## hafnium germanate (HfGeO4) [I41/a]
r2SCAN, quasi-harmonic to first order results
direction-averaged linear expansion coefficient α_L(300 K) computed with the r2SCAN functional: 4.7 10⁻⁶/K
mean linear CTE (300–1000 K, r2SCAN): 6.0 10⁻⁶/K
Grüneisen γ (300 K, r²SCAN): 1.13
thermal pressure coefficient αK_T at 300 K calculated with r²SCAN: 3.24 MPa/K

## hexagonal ScRuSi
r2SCAN, quasi-harmonic to first order results
direction-averaged linear expansion coefficient α_L(300 K) computed with the r2SCAN functional: 8.2 10⁻⁶/K
mean linear CTE (300–1000 K, r2SCAN): 9.1 10⁻⁶/K
Grüneisen γ (300 K, r²SCAN): 1.68
thermal pressure coefficient αK_T at 300 K calculated with r²SCAN: 4.00 MPa/K